| Formula | Symmetry | Method | Result |
|---|---|---|---|
| DyFe₂SiC | Cmcm, No. 63 | r²SCAN | total mag. moment w/o 4f contribution 0.00 μB per formula unit |
| BaCu3 | Pmmn | r²SCAN | width of the photon-energy range with hyperbolic dispersion 0.00 eV; mean imaginary part of the interband dielectric function from 800 to 2500 nm 34 |
| ordered SnSe₀.₅S₀.₅ | P2₁/m, No. 11 | r2SCAN+rVV10 | in-plane conduction-band effective mass 0.23 m_e; m*_DOS (electrons) 0.52 m_e; conduction-band effective DOS at 300 K 9.4e+18 per cm³; energy offset of the second conduction band from the first 0.69 eV; m_h 0.38 m_e; in-plane hole effective mass m*_h,∥ 0.27 m_e |
| RbCoNbSe₃ | P2₁/m, No. 11 | r2SCAN shifted to the HSE06 gap | calculated offset of the absorption onset above the band gap 0.17 eV; energy at which direct absorption first reaches 10 per micrometre 1.51 eV; α_dir(589 nm) 22 per μm; limiting efficiency of a 0.5-micrometre-thick solar cell based on the direct absorption spectrum 26.9 % |